Computed values

According to RPBE//r2SCAN+rVV10, the reaction ZrCl2* + F* + SiCl4(g) → ZrCl3* + SiFCl3(g) at a top Zr atom (originally bonded to 6 F) on amorphous ZrF4 model (lateral cell area of 1.39 nm²) (remark: not checked against measurements; a state may be metastable; one site of one small amorphous model) has a ligand uptake energy (negative = exothermic) of 0.69 eV.
According to BEEF-vdW on rescaled rev-vdW-DF2 geometries, W incorporated at one Si lattice site in the uppermost plane of the Si-terminated (111) facet of C54 TiSi2 (shortest axis a, longest axis c) (remark: the same calculation in rev-vdW-DF2 missed its lab check on pure metals; the clean surface is partly reconstructed) has a W-for-Si substitution energy vs. solid tungsten and silicon of 2.56 eV and a ΔE_seg (this site minus the equivalent site at 4.4 Å depth) of 0.60 eV.
According to r2SCAN, Y on Zr's site in ZrO2 in Pca21 has a closest yttrium–oxygen distance, charge state 0 of 2.16 Å and a distance of the Y atom from the lattice site, charge 0 of 0.04 Å.
At the r2SCAN+rVV10 level, perovskite-type SrTiO3 in which barium replaces 1 of the strontium atoms in 4 formula units ((110) film biaxially strained by +2%, Pm structure) (remark: not checked against measurements; for one orientation of the dopants) shows an average Ba–ligand bond length of 2.820 Å, a d_min of Ba bonds of 2.749 Å, a Ba effective coordination number of 11.8, a largest deviation of Ba from its ideal lattice site of 0.10 Å, an average Sr–ligand bond length of 2.781 Å and a d_min of Sr bonds of 2.665 Å.
At the r2SCAN level, gold diffusion via vacancies in copper dialuminide in I4/mcm, no. 140 (on the Al sublattice, in a pair with one Al vacancy) shows a QTAIM charge of Au in the ground-state configuration of -1.44 e, a m_Au, lowest-energy state of 0.0 μ_B, a ground-state relaxation volume of -2.7 Å³, a closest Au-Al contact in the lowest-energy structure of 2.58 Å and a closest Au-Cu contact in the lowest-energy structure of 2.66 Å.
According to harmonic transition-state theory on RPBE//rev-vdW-DF2, the reaction Ni(iPr-amd)2* → Ni(CH3CH(CH3)NC(CH2)NCH(CH3)CH3)(iPr-amd)* + H* on Si-terminated NiSi2(111) (iPr-amd: N,N'-diisopropylacetamidinate) has a log10 of the forward rate constant in s⁻¹ at 200 °C of -7.9, a log10 of the forward rate constant in s⁻¹ at 300 °C of -4.3, a log10 of the forward rate constant in s⁻¹ at 400 °C of -1.7, a log₁₀(k_−1/s⁻¹), reverse step, per site with θ = 1 for each reacting adsorbate, T = 300 °C of -4.1 and a log10 of the probability of reaction per surface impingement from the gas at 300 °C of -25.7.
At the r2SCAN level, GaAs (F-43m) at a substitutional Cd doping level of 8.1×10²⁰ cm⁻³ (Ga-site dopant fraction x = 3.7%) (non-SOC calculation, ordered array of neutral impurities, host at its undoped r2SCAN lattice constants) (remark: the same calculation in HSE06 missed its lab check) shows a calculated change in Eg on adding as many holes to the undoped host in jellium of 0.007 eV, an optical band gap widening (undoped host, same hole concentration, jellium background) of 0.477 eV, an optical effective mass of the undoped host with the same number of holes in a jellium background of 0.415 m₀ and an unscreened plasma energy of the pristine host with as many holes and a uniform compensating background charge of 1.64 eV.
At the r2SCAN level, an In atom (with a share of the trapped electrons; neighbours O at 2.06, 2.07, 2.19 and 2.23 Å; nearest metal In at 2.99 Å; 3.21 Å from the defect) at interstitial H (charge -1; as a hydroxyl; nearest metals In at 2.6 Å, In at 2.7 Å, In at 2.7 Å, In at 3.2 Å and In at 3.2 Å) in In2O3 with an amorphous structure (remark: not checked against measurements; a learned potential made the glass; it may ionize in a larger cell; metals trap two of the electrons, and in HSE06 such forms are almost never as stable as charge +1; includes a lasting rearrangement of the glass; without the cell's charged background, about 0.2 eV higher per unit of positive charge; with the core hole its sign may differ) shows an initial-state In 1s core-level binding energy shift relative to the In average in the defect-free film of 0.14 eV and an initial-state contribution to the In 1s binding energy shift, referenced to the same atom with no defect present of 0.38 eV.